Computed values

At the r2SCAN+rVV10 level, the neutral K vacancy in potassium manganese chloride [P2₁/m] (30-atom cell, from the pure elements) (remark: not the ground state; doubtful: it includes the strain energy of another functional's geometry) shows a formation enthalpy of 4.74 eV. At the PBEsol level, the neutral Si vacancy (next to 2 Hf, 6 Ni and 1 Ti) in Hf₂TiNi₄Si₄ [Immm] (33-atom cell, from the pure elements) shows a formation enthalpy of 3.79 eV. According to r2SCAN+D3(BJ), a neutral S interstitial in NbWMoS6 [P3m1] (36-atom cell, from the pure elements) (remark: doubtful: the cell, or its vacuum, may be too small for this result) has a formation enthalpy of 2.27 eV. According to mBEEF, a neutral interstitial N atom in MgSc₂Zn [P4mm] (32-atom cell, from the pure elements) (remark: doubtful: it includes the strain energy of another functional's geometry) has a formation enthalpy of -3.45 eV. According to PET-OMat-S (machine-learned potential), a neutral Fe-on-Co antisite in FeCoSi [P-62m] (27-atom cell, from the pure elements) has a formation enthalpy of 0.23 eV. At the r2SCAN level, a neutral Zr vacancy (14-fold site) in Zr2Ga [P63/mmc] (36-atom cell, Ga-rich) shows a formation enthalpy of 0.39 eV. According to r2SCAN+D3(BJ)-ATM, a neutral F interstitial in CsHgAlF6 [P312] (27-atom cell, from the pure elements) (remark: doubtful: it includes the strain energy of another functional's geometry) has a formation enthalpy of 0.18 eV. According to PBEsol, the neutral S vacancy in Sc₂SeS [P6₃/mmc] (32-atom cell, from the pure elements) has a formation enthalpy of 4.70 eV. According to r2SCAN+SOC, neutral interstitial Hf in CuHf₂Bi₃ [P4̄m2] (24-atom cell, from the pure elements) (remark: doubtful: it includes the strain energy of another functional's geometry) has a formation enthalpy of 1.39 eV. At the PBEsol level, neutral interstitial Rh in SrRhO₆I [P312] (27-atom cell, from the pure elements) shows a formation enthalpy of 2.27 eV. According to PBEsol+D3, a neutral F interstitial in Cd3HgZn4S8 [Pm] (32-atom cell, from the pure elements) has a formation enthalpy of -1.62 eV. At the MACE-MPA-0 (machine-learned potential) level, a neutral Ga-on-Se antisite (next to 1 Co, 1 Ga and 2 V) in V3CoGaSe8 [R3m] (26-atom cell, from the pure elements) shows a formation enthalpy of 1.01 eV.